Ge4SeS3 (space group P-1), interstitial Na, an ordered alloy | DFT-HSE06 | shortest Na–S separation, defect charge +1 2.50 Å